1. Ni5Ga3 (Cmmm), with the a axis shorter than b: TASK (remark: not checked against measurements) S$_{F}$, summed over both spins 23.7 Å⁻², Fermi velocity averaged over the Fermi surface 4.63 ×10⁵ m/s, electronic density of states at the Fermi energy, N(E$_{F}$) 0.452 states/(eV atom)
2. AgAuZn$_{2}$ (Fm$\bar{3}$m, #225): TASK (remark: not checked against measurements) S$_{F}$, summed over both spins 35.6 Å⁻², Fermi velocity averaged over the Fermi surface 16.0 ×10⁵ m/s, electronic density of states at the Fermi energy, N(E$_{F}$) 0.216 states/(eV atom)
3. Nb$_{3}$Be$_{2}$ (P4/mbm, #127): HSE06 (remark: not checked against measurements) S$_{F}$, summed over both spins 30.9 Å⁻², Fermi velocity averaged over the Fermi surface 4.56 ×10⁵ m/s, electronic density of states at the Fermi energy, N(E$_{F}$) 0.652 states/(eV atom)
4. ScGe$_{2}$ (Cmcm, #63): TASK (remark: not checked against measurements) S$_{F}$, summed over both spins 23.7 Å⁻², Fermi velocity averaged over the Fermi surface 8.87 ×10⁵ m/s, electronic density of states at the Fermi energy, N(E$_{F}$) 0.343 states/(eV atom)
5. C40 TaSi$_{2}$: TASK (remark: not checked against measurements) S$_{F}$, summed over both spins 15.6 Å⁻², Fermi velocity averaged over the Fermi surface 5.83 ×10⁵ m/s, electronic density of states at the Fermi energy, N(E$_{F}$) 0.282 states/(eV atom)
6. Y$_{2}$Rh$_{3}$Ge (R$\bar{3}$m, #166): LAK (remark: not checked against measurements) S$_{F}$, summed over both spins 22.5 Å⁻², Fermi velocity averaged over the Fermi surface 5.23 ×10⁵ m/s, electronic density of states at the Fermi energy, N(E$_{F}$) 0.519 states/(eV atom)
7. CaCo$_{2}$Si$_{2}$ (I4/mmm, #139): HSE06 (remark: not checked against measurements; this method has a lower state, which isn't used) S$_{F}$, summed over both spins 18.6 Å⁻², Fermi velocity averaged over the Fermi surface 7.71 ×10⁵ m/s, electronic density of states at the Fermi energy, N(E$_{F}$) 0.227 states/(eV atom)
8. Ga (Cmcm, #63): LAK (remark: not checked against measurements; the lattice has imaginary phonons at 295 K in one or more functionals) S$_{F}$, summed over both spins 41.6 Å⁻², Fermi velocity averaged over the Fermi surface 16.8 ×10⁵ m/s, electronic density of states at the Fermi energy, N(E$_{F}$) 0.300 states/(eV atom)